At the r2SCAN+rVV10 level, a top Ba atom (originally bonded to 7 F) carrying 2 OCH3 (the surface has 2 F fewer) on (111) BaF₂ (A = 1.48 nm² per surface cell) shows a q_Bader(Ba) of 1.69 e, a sum of the Bader charges of the ligands of -1.64 e, a Δz of the Ba atom (positive outward) of 0.00 Å, a shortest Ba-surface bond distance, d_min of 2.64 Å and a number of remaining Ba–surface bonds of 5.